Q: What does r2SCAN+rVV10 give for the reaction Ge-O + H2 → Ge-H + H-O of one molecule with one Ge-O bond in amorphous-phase GeO2 (in the cleavage product of an individual 1.77 Å Ge–O bond chosen for a low-lying transition state, target Ge bearing 4 O, departing O shared by 2 Ge, bridging angle 116°) (remark: a learned potential made the glass; reducing the cations instead may be far more favourable)?
A: The distance from the attacked Ge to the leaving O is 2.99 Å, the distance from the attacked Ge to the molecule's attacking H is 1.50 Å, the distance from the molecule's attacking H to the transferred H is 3.03 Å and the distance from the leaving O to the transferred H is 0.97 Å.

Task: estimate the r2SCAN+rVV10 result for H_ad–Re_Mo complex, free-standing 2H-phase MoSe2 single layer.
Answer: most stable charge with Fermi level in mid gap 0.00 e

Task: estimate the r²SCAN result for an In atom (bonded to 5 O; to 6 O without the defect; 2.33 Å from the defect) at an O vacancy holding one H (charge +1; as H on metal; the missing O was bonded to 3 In; nearest metals In at 2.0 Å, In at 2.3 Å, In at 2.4 Å, In at 3.1 Å and In at 3.6 Å) in In-Ga-Zn oxide (amorphous, 10:1:1 metal atomic ratio) (remark: such values missed their lab check, which had only other elements; a learned potential made the glass).
Answer: quadrupole coupling C_Q of ¹¹⁵In 347 MHz and field-gradient asymmetry η 0.30

Task: estimate the scalar-relativistic ωB97M-V result for a neutral I atom interacting with a neutral Hf atom in vacuum (lowest-lying state found, measured from the free-atom dissociation limit) (remark: not checked against measurements).
Answer: interaction energy (0.4 Å apart) 8293.0 eV, interaction energy (0.45 Å apart) 5711.9 eV, interaction energy (0.5 Å apart) 4064.1 eV, interaction energy (0.6 Å apart) 2211.3 eV, interaction energy (0.7 Å apart) 1263.4 eV and interaction energy (0.8 Å apart) 747.0 eV

Task: estimate the r2SCAN+rVV10 result for P21/c ZrO2 with 18.8% of the cations replaced by Yb, charge-balanced by O vacancies at 4.69% site concentration (fully relaxed, single Zr26Yb6O61 SQS) (remark: the monoclinic phase is strongly distorted).
Answer: mean static permittivity (at fixed strain) 19.7, lowest principal static permittivity (at fixed strain) 17.9, middle principal static permittivity (at fixed strain) 19.8 and highest principal static permittivity (at fixed strain) 21.6

Q: What does HSE06 ΔSCF on r2SCAN+rVV10 geometries give for a surface Hf atom (bonded to 6 O; 0.9 Å below the adsorbate-free surface's top heavy atom) beside reacted H2S (split into SH (on Hf) and H (on O)) on bare monoclinic HfO2(001) (coverage 0.95 per nm²) (remark: its lab check passed, but had no case like this; the surface is metastable, as it has a lower form; other products may be lower; less sure for a transition metal in a compound)?
A: The core-level Hf 4f7/2 binding-energy shift (relative to the substrate's own line) is 0.06 eV.

Q: What does rev-vdW-DF2 give for Mo(111) with adsorbed SiH2N(CH3)2?
A: The net Bader charge on the adsorbate is -0.67 e, the work function change on adsorption (one adsorbate per 1.2 nm²) is -0.42 eV and the highest harmonic wavenumber of the adsorbate is 2982 cm-1.

Q: What does HSE06 give for substitutional Ca in Ge?
A: The distance from the Ca atom to its nearest neighbour, Ge (charge 0) is 2.73 Å, the displacement of the Ca atom from the lattice site (charge 0) is 1.29 Å, the distance from the Ca atom to its nearest neighbour, Ge (charge -1) is 2.78 Å, the displacement of the Ca atom from the lattice site (charge -1) is 1.22 Å, the distance from the Ca atom to its nearest neighbour, Ge (charge -2) is 2.81 Å and the displacement of the Ca atom from the lattice site (charge -2) is 1.22 Å.

Q: What does binary-encounter-Bethe (BEB) theory on Hartree-Fock orbitals with an ωB97M-V threshold give for gaseous TiHF3 (name: trifluorohydridotitanium) (remark: not checked against measurements; Hartree-Fock's electronic state may differ from DFT's)?
A: The peak total electron-impact ionization cross section is 5.91 Å² and the electron energy at the peak of the ionization cross section is 116 eV.

Q: What does ωB97M-V//ωB97X-D3(BJ) give for dissociative electron attachment to gas-phase CrCl yielding Cl⁻ and Cr (remark: not checked against measurements)?
A: The thermochemical threshold energy at 0 K is 0.33 eV.

Q: What does transition-state theory on r2SCAN+rVV10 give for the reaction O-H* + HfCp(OMe)3 → O-Hf(OMe)3* + CpH (HfCp(OMe)3 = (cyclopentadienyl)trimethoxohafnium) on m-ZrO2(-111) hydroxylated with 4.5 bridging OH nm⁻² (supercell area 1.33 nm², p_gas = 10 Pa) (remark: this method missed its lab check on sticking probabilities; includes a rearrangement of the surface)?
A: The Arrhenius activation energy of the reaction from the adsorbed state (250 °C) is 0.75 eV, the log10 of the prefactor of the reaction from the adsorbed state in s⁻¹ (250 °C) is 14.3 and the log10 of the rate constant of the reaction from the adsorbed state in s⁻¹ (250 °C) is 7.1.

Task: estimate the r2SCAN+rVV10 result for HfO2 in the tetragonal P42/nmc structure with Mg replacing 3.12% of the cations, charge-balanced by vacancies on 1.56% of the O sites (epitaxially strained to the (111) plane of the polar phase at -3% biaxial strain, in its own lowest-energy orientation, single Hf31MgO63 SQS) (remark: the tetragonal cell is distorted, and is tetragonal only on average).
Answer: mean Born effective charge of Mg 2.26 e, mean Born effective charge of Hf 5.02 e and mean Born effective charge of O -2.51 e

Q: What does r2SCAN on r2SCAN+rVV10 geometries give for a surface O atom (bonded to Ga, Zn and In, and to In of the adsorbate; 1.9 Å below the adsorbate-free surface's top heavy atom) beside intact adsorbed In(NMe2)3 on bare, unpassivated amorphous InGaZnO4 (at a coverage of 0.86/nm²) (remark: one small patch, and a learned potential made the glass)?
A: The Bader charge of O (ground state) is -1.29 e and the Bader charge of O (with the core hole, counting its charge) is -0.82 e.

Q: What does CCSD(T)//ωB97X-D3(BJ) give for the electron-attachment-induced cleavage of vapor-phase ZrCl(OH) into neutral Zr(OH) and the atomic chlorine anion (remark: not checked against measurements; a ground state's spin is unsure)?
A: The thermochemical threshold energy at 0 K is 1.51 eV.

Q: What does HSE06 on r2SCAN geometries give for Al substituting for Zn at the I2 intrinsic stacking fault on (0001) in ZnO (P6_3mc) (net charge +1 e) (remark: not checked against measurements)?
A: The segregation energy (on the site nearest the fault plane, negative if bound, from the side of the polar fault on which the guest's energy is lower) is 0.129 eV and the segregation energy (on the lowest site near the fault, negative if bound, from the side of the polar fault on which the guest's energy is lower) is -0.008 eV.

Q: What does GGA-PBEsol give for monoclinic (P21/c) ZrO2 with Nb on 12.5% of the cation sites and N on 6.25% of the anion sites (stress-free, one quasi-random Zr28Nb4O60N4 cell) (remark: not checked against measurements)?
A: The mean optical permittivity is 5.80.